First-principles data

Crystal & Functional & Remark & Result \\
\hline
film of Ni$_{3}$B on diamond (001) & r2SCAN with HSE06 band edges & this method failed its lab check & n-type barrier height 4.35 eV; p-type barrier height 0.95 eV \\
ML WSe$_{2}$/amorphous Al$_{0.8}$Si$_{0.2}$N$_{1.07}$ interface & r2SCAN with hybrid band edges & a learned potential made the glass; this method failed its lab check & conduction-band offset ΔE$_{c}$ (Al$_{0.8}$Si$_{0.2}$N$_{1.07}$ relative to WSe$_{2}$) 1.267 eV; valence-band offset ΔE$_{v}$ (hole barrier) 1.153 eV \\
YGa6 on InGaP2(001) & r2SCAN with HSE06 band edges & this method failed its lab check & n-type barrier height 0.53 eV; p-type barrier height 1.20 eV \\
film of CoSi$_{2}$ on Si (001), with N segregation & r2SCAN with HSE06 band edges & this method failed its lab check & n-type barrier height 0.61 eV; p-type barrier height 0.51 eV \\